DFT results

1. the reaction cyclo[C(CHCH2)CHCHCHCHCH]* + O* → cyclo[C(CHCH)CHCHCHCHCH]* + OH* on Mo(111): harmonic transition-state theory on RPBE//rev-vdW-DF2 log10 of the site-normalized forward rate constant in s⁻¹ at unit coverages, 200 °C 4.2, log10 of the site-normalized forward rate constant in s⁻¹ at unit coverages, 300 °C 5.7, log10 of the site-normalized forward rate constant in s⁻¹ at unit coverages, 400 °C 6.8, common logarithm of the rate constant of the back reaction in s⁻¹ per site, at 300 °C and unit coverages 9.7